Within r²SCAN, cubic IrSn2 (Fm-3m) (elements: metals) is found to have a formation energy of the most stable exchange antisite pair of 2.79 eV.